Computed values

formula & space group & system & theory & remark & result \\
\hline
ordered In$_{0.5}$Ga$_{0.5}$S$_{0.5}$Se$_{0.5}$ & - & two-dimensional crystal & DFT-r2SCAN & doubtful & CBM depth below vacuum 3.56 eV \\
FePt$_{6}$Hg & P4/mmm, No. 123 & at the lattice parameters of FePt$_{6}$Zn & rMS-RPBEl & - & density of states N(E) averaged over approximately E$_{F}$ ± 0.2 eV 0.709 states/eV per atom; spin polarization near E$_{F}$ 3.01 %; highest spin magnetic moment among all atomic sites 3.339 μB \\